compound & case & method & remark & segregation energy from its most stable site in bulk Cu (negative if bound) (most stable site) [eV] \\
\hline
Co at the Σ9 (114)[1-10] symmetric tilt boundary in face-centred cubic Cu & 0.92 solute atoms/nm² & RPBE & the same calculation in r2SCAN missed its lab check; a lower structure may exist; the solute's site lies off the boundary plane & 0.06 \\